ordered Hf<sub>0.75</sub>Zr<sub>0.25</sub>S<sub>0.25</sub>Se<sub>1.75</sub>, 2D form by BLYP => ionization energy 5.28 eV